Simulation summary

[DFT-HSE06] ZnGaInO₄ (space group No. 10), antisite Ga on the Zn sublattice paired with antisite Zn on the Ga sublattice, Ga and Zn ordered in rows, charge +1, spin 1/2, about C1 symmetry, nucleus: Ga with 4 O at 1.86 to 1.90 Å, part of the defect, 4.17 Å from the atom with the most spin (remark: the isotropic part lacks core polarization): smallest-magnitude principal value of the ⁶⁹Ga hyperfine tensor = -2.14 MHz, intermediate-magnitude principal value of the ⁶⁹Ga hyperfine tensor = -2.69 MHz, ⁶⁹Ga A-tensor eigenvalue of largest magnitude = -2.82 MHz
[RPBE//rev-vdW-DF2] atomic O adsorbed on Mo(110) precovered with 1.7 PhEt per nm², 1.75 nm² cell, PhEt: ethylbenzene (remark: the same calculation in rev-vdW-DF2 missed its lab check on clean surfaces; the search may have missed a lower arrangement of the layer; the clean surface's cell may differ in width): shift in adsorption energy vs. the clean surface (positive if weaker) = -0.02 eV
[r2SCAN+rVV10] bare Co(0001), tetrakis(dimethylamido)molybdenum adsorbed, 0.84 nm² cell (remark: crowded by its periodic images): energy of molecular adsorption, with negative values meaning bound = -2.93 eV
[transition-state theory on r2SCAN+rVV10] amorphous silicon oxycarbide with 9% C and no H (modelled as Si42C10O64), reaction Si-O + HF → Si-F + H-O of one molecule with one Si-O bond, at one 1.6 Å bond picked as typical, with the attacked Si bonded to 3 O and 1 C, and the leaving O to 2 Si at an angle of 131° to the bond (remark: not checked against measurements; the glass is a bond-switching model; the attacked bond doesn't fully break; a higher saddle may lie on the way; no tunnelling or back reaction): pre-exponential factor including the ZPE term at 25 °C (log10 of the value in s⁻¹) = 11.7, decadic logarithm of the rate coefficient in s⁻¹ for a molecule in the site neighbouring the bond at 400 °C = 0.4, log10 of the reaction rate per bond in s⁻¹ at 400 °C, in equilibrium with the gas at 1 bar = -3.1, pre-exponential factor including the ZPE term at 400 °C (log10 of the value in s⁻¹) = 11.4, decadic logarithm of the rate coefficient in s⁻¹ for a molecule in the site neighbouring the bond at 900 °C = 5.0, log10 of the reaction rate per bond in s⁻¹ at 900 °C, in equilibrium with the gas at 1 bar = 0.5